Within r2SCAN+U shifted to the HSE06 gap, LiGa<sub>4</sub>VO<sub>8</sub> (space group C2/m) is found to have a principal refractive index at 589 nm (5° from a) of 1.90, a refractive index at 589 nm approximately along c* of 1.95 and a refractive index at 589 nm for light polarized along b of 1.99. potassium chromium trifluoride (KCrF<sub>3</sub>) (space group C2/m) was studied in r2SCAN+U shifted to the HSE06 gap, where its refractive index n<sub>a</sub> at 589 nm equals 1.49, its refractive index n for 589 nm light polarised normal to (001) equals 1.60 and its refractive index at 589 nm for light polarized along b equals 1.61. Within r2SCAN+rVV10 shifted to the HSE06 gap, C<sub>8</sub>H<sub>8</sub>CuN<sub>10</sub>O<sub>4</sub> (space group P2<sub>1</sub>/c) is found to have a principal refractive index at 589 nm (42° from a) of 1.64, a refractive index at 589 nm for light polarized along b of 1.76 and a n(589 nm) at 33° from c of 1.95. Within r2SCAN shifted to the HSE06 gap, CaZr<sub>2</sub>IrO<sub>8</sub> (space group Cmmm) is found to have a refractive index n<sub>a</sub> at 589 nm of 4.41, a refractive index at 589 nm for light polarized along b of 3.83 and a refractive index along the c axis at 589 nm of 3.04. Na<sub>5</sub>CoO<sub>2</sub>(CO<sub>3</sub>) (space group P2) was studied in r2SCAN+U shifted to the HSE06 gap, where its refractive index at 589 nm approximately along c* equals 1.70, its principal refractive index at 589 nm (8° from a) equals 1.84 and its refractive index at 589 nm for light polarized along b equals 1.92. Within r2SCAN+U shifted to the HSE06 gap, BiMg<sub>30</sub>CoO<sub>32</sub> (space group P4/mmm) is found to have an ordinary refractive index at 589 nm of 1.82 and a refractive index along the c axis at 589 nm of 1.81. Rb<sub>2</sub>VTe<sub>3</sub> (space group P-1) was studied in r2SCAN+rVV10 shifted to the HSE06 gap, where its n(589 nm) at 30° from c equals 2.40, its principal refractive index at 589 nm (10° from a) equals 2.46 and its refractive index for 589 nm light polarised at an angle of 40° to the b-axis equals 3.18. RbCuF3 (space group I4/mcm) was studied in r2SCAN shifted to the HSE06 gap, where its ordinary refractive index at 589 nm equals 1.63 and its refractive index along the c axis at 589 nm equals 1.68. Fr<sub>2</sub>Zn<sub>3</sub>F<sub>8</sub> (space group C2/m) was studied in r2SCAN shifted to the HSE06 gap, where its n (λ = 589 nm, E nearly ⊥ bc) equals 1.50, its n(589 nm) at 5° from c equals 1.52 and its refractive index at 589 nm for light polarized along b equals 1.52. Within r2SCAN+rVV10 shifted to the HSE06 gap, C<sub>14</sub>H<sub>9</sub>BrN<sub>4</sub>O (space group C2/m) is found to have a refractive index at 589 nm for light polarized along b of 1.56, a principal refractive index at 589 nm (11° from a) of 1.98 and a n(589 nm) at 10° from c of 2.31. Within r2SCAN+U shifted to the HSE06 gap, KEuMnO<sub>3</sub> (space group Cmcm) is found to have a refractive index n<sub>a</sub> at 589 nm of 0.72, a refractive index at 589 nm for light polarized along b of 1.63 and a refractive index along the c axis at 589 nm of 0.06. Cs<sub>5</sub>P<sub>2</sub>Br<sub>2</sub> (space group Cmce) was studied in r2SCAN+rVV10 shifted to the HSE06 gap, where its refractive index n<sub>a</sub> at 589 nm equals 2.02, its refractive index at 589 nm for light polarized along b equals 2.32 and its refractive index along the c axis at 589 nm equals 2.34. Within r2SCAN+rVV10 shifted to the HSE06 gap, C<sub>8</sub>H<sub>24</sub>As<sub>6</sub>BiN<sub>2</sub>RbS<sub>12</sub> (space group R-3) is found to have an ordinary refractive index at 589 nm of 2.61 and a refractive index along the c axis at 589 nm of 2.24. Mn(SO4)2 (space group R3) was studied in r2SCAN+U shifted to the HSE06 gap, where its ordinary refractive index at 589 nm equals 2.60 and its refractive index along the c axis at 589 nm equals 2.64. RaCm<sub>2</sub>F<sub>8</sub> (space group C2/m) was studied in r2SCAN shifted to the HSE06 gap, where its n(589 nm) at 35° from c equals 1.60, its principal refractive index at 589 nm (25° from a) equals 1.60 and its refractive index at 589 nm for light polarized along b equals 1.61. ordered LaOI<sub>0.25</sub>Cl<sub>0.75</sub> (space group P4mm) was studied in r2SCAN shifted to the HSE06 gap with spin–orbit coupling, where its ordinary refractive index at 589 nm equals 2.08 and its refractive index along the c axis at 589 nm equals 2.04.